| Crystal | Symmetry | System | Functional | DOS near EF (about ±0.2 eV) [states/eV per atom] |
|---|---|---|---|---|
| In2AlP3 | P-3m1 | -2% biaxial strain in the (0001) plane | DFT-LDA | 0.502 |
| titanium trialuminide | #194 | - | hybrid DFT (HSE06) | 0.411 |